{"compound": "YCoC", "space_group": "P42/mmc", "method": "r²SCAN", "α_V/3 at 300 K (r2SCAN, full QHA) [ppm/°C]": 5.6, "absolute ratio of negative- to positive-Grüneisen mode contributions to thermal expansion at 300 K, calculated with r²SCAN [%]": 12}